Simulation summary

When the process e⁻ + La(SiH3)3 → La(SiH3)2 + SiH3⁻ (dissociative attachment, gas phase) is calculated with ωB97M-V//ωB97X-D3(BJ) (remark: not checked against measurements), the E_th (thermochemical, 0 K) is 0.89 eV. We ran PBE0-D3(BJ)//ωB97X-D3(BJ) on the gas-phase dissociative ionization e⁻ + HMe-amd → CH3NC(CH3)NH + CH3⁺ + 2 e⁻ (parent molecule: N,N'-dimethylacetamidine) and found that its E_th (thermochemical, 0 K) is 13.27 eV.